formula, symmetry, theory, result
tetragonal BaLa₄Cu₅O₁₂, P4/m, r2SCAN+U, V_zz at the Ba nucleus -2.23 ×10²¹ V/m²; Ba-site field-gradient asymmetry parameter 0.00; magnitude of C_Q(Ba) 12.7 MHz; highest NQR transition frequency for Ba 6.37 MHz; V_zz at the La nucleus 14.3 ×10²¹ V/m²; La-site field-gradient asymmetry parameter 0.67
hexagonal Sr₂PdZn₂P₃, P6₃/mmc, r²SCAN, V_zz at the Sr nucleus -2.40 ×10²¹ V/m²; Sr-site field-gradient asymmetry parameter 0.00; magnitude of C_Q(Sr) 17.7 MHz; highest NQR transition frequency for Sr 2.95 MHz; V_zz at the Zn nucleus 0.70 ×10²¹ V/m²; Zn-site field-gradient asymmetry parameter 0.00
CsCoIO6, P312, r²SCAN, V_zz at the Cs nucleus -17.4 ×10²¹ V/m²; Cs-site field-gradient asymmetry parameter 0.04; magnitude of C_Q(Cs) 1.45 MHz; highest NQR transition frequency for Cs 0.310 MHz; V_zz at the Co nucleus -13.7 ×10²¹ V/m²; Co-site field-gradient asymmetry parameter 0.25
CaNiCuGa2, I-4m2, r²SCAN, V_zz at the Ga nucleus 3.58 ×10²¹ V/m²; Ga-site field-gradient asymmetry parameter 0.67; magnitude of C_Q(Ga) 14.8 MHz; highest NQR transition frequency for Ga 7.94 MHz